Compound  Case  Theory  Remark  Result
gas-phase reaction Ni(tmeda)Cl2 → Ni(tmeda)Cl + Cl  tmeda: tetramethylethylenediamine  r2SCAN+rVV10//PBE0-D3(BJ)  not checked against measurements  reaction enthalpy at 298 K 373.0 kJ/mol
the gas-phase abstraction WO2Cl2 + H → WO2Cl + HCl  -  ωB97M-V//ωB97X-D3(BJ)  this method missed its lab check on transition metals' reaction enthalpies; strong spin-orbit coupling is left out  enthalpy of reaction at 298 K 5.8 kJ/mol; ΔG of reaction at 100 °C and 1 bar -15.2 kJ/mol; ΔG of reaction at 200 °C and 1 bar -20.3 kJ/mol; ΔG of reaction at 300 °C and 1 bar -25.2 kJ/mol; ΔG of reaction at 400 °C and 1 bar -29.7 kJ/mol
gas-phase reaction Ni(EtCp)2 → Ni(EtCp) + EtCp  -  ωB97M(2)//PBE0-D3(BJ)  not checked against measurements  reaction enthalpy at 298 K 369.3 kJ/mol
gas-phase proton-transfer reaction IrH(CO)4 + CH3OH → Ir(CH3O)(CO)4 + H2  -  ωB97M-V//ωB97X-D3(BJ)  this method missed its lab check on transition metals' reaction enthalpies  enthalpy of reaction at 298 K 106.0 kJ/mol; ΔG of reaction at 100 °C and 1 bar 120.2 kJ/mol; ΔG of reaction at 200 °C and 1 bar 124.1 kJ/mol; ΔG of reaction at 300 °C and 1 bar 127.8 kJ/mol; ΔG of reaction at 400 °C and 1 bar 131.2 kJ/mol